When tetragonal NbAl₃ in I4/mmm, #139 (D0_22, constant P = 4 GPa, tension ∥ [001], other stress components relaxed, stress and strain relative to the hydrostatically compressed cell) is calculated with r²SCAN (remark: past the first instability in r2SCAN), the min. Nb-Al distance at max. stress (neighbors defined at zero strain) is 2.64 Å, the d_max(Nb–Al) at peak stress over pairs that are neighbors at zero strain is 3.24 Å, the minimum Al–Al distance at maximum stress among atoms that are neighbors in the unstrained crystal is 2.64 Å and the length of the longest original Al–Al bond at the stress maximum is 3.24 Å.